crystal & space group & functional & remark & bulk modulus [GPa] & experiment \\
\hline
LiAgCO3 & P21 & SevenNet-0 (machine-learned potential) & - & 31 & - \\
zincblende InN & - & DFT-PBE & - & 121 & InN (wurtzite, P63mc): bulk modulus = 125 GPa (X-ray diffraction) \\
ordered In₀.₂Ga₀.₄Al₀.₄Sb & Imm2, No. 44 & DFT-PBE & - & 46 & - \\
C₅Ta₂Zr₃ & R3̄m, No. 166 & DFT-PBE & - & 262 & - \\
HfN₃Ti₂ & P2/m, No. 10 & MACE-MPA-0 (machine-learned potential) & - & 256 & - \\
Al₆MoTi & C2/m, No. 12 & EAM (force field) & doubtful: it relaxed to a cell whose proportions differ from the given one's by over 8% & 51 & - \\
W2AlN & P63/mmc & PET-MAD-S 1.6 (machine-learned potential) & - & 259 & - \\
Ti2Pt2GeSi & R3m & DFT-PBEsol & - & 173 & - \\